Calculated properties

hybrid DFT (HSE06) gives monoclinic MgSbS2Br (C2/m, No. 12) a calculated minimum direct band gap of 2.69 eV, a calculated band gap including spin-orbit coupling of 2.58 eV and a calculated lowest direct bandgap including spin-orbit interaction of 2.64 eV.